Simulation summary

| Compound | Symmetry | Theory | Calculated energy gap [eV] |
|---|---|---|---|
| Be$_{15}$Sc$_{2}$Ge$_{15}$N$_{32}$ | No. 1 | r2SCANh | 4.9 |
| Ta$_{9}$S | No. 123 | r2SCAN+rVV10 | 0.0 |
| YZrAs$_{2}$ | No. 166 | GGA-PBEsol | 0.0 |
| BeAl$_{2}$GeAs$_{4}$ | No. 121 | DD-r2SCANH with spin-orbit coupling | 1.4 |
| Hf$_{3}$Al$_{3}$C | No. 227 | HSE | 0.0 |
| Lu2In4O9 | P63cm | HSE | 2.9 |
| LaBiO4 | C2/c | HSE | 2.5 |
| RbSbF$_{6}$ (rubidium hexafluoroantimonate) | No. 148 | HSE | 7.8 |